formula; space group; case; functional; on-site force constant along the stiffest axis (all other atoms fixed) [eV/Å²]; on-site force constant along the intermediate principal axis (all other atoms fixed) [eV/Å²]; smallest eigenvalue of the on-site force-constant matrix with all other atoms held fixed [eV/Å²]
HfO2; Pca21; C on O's site next to Y on Hf's site, charge -1, at a 4-fold site of O, C1 symmetry, atom: the defect's C, with 1 O, 3 Hf and 1 Y as neighbours; r2SCAN; 29.9; 14.6; 13.2